DFT results

| formula | space group | method | K$_{0}$ [GPa] |
|---|---|---|---|
| BiGeTe$_{3}$ | R3m, No. 160 | r2SCAN+rVV10 | 34 |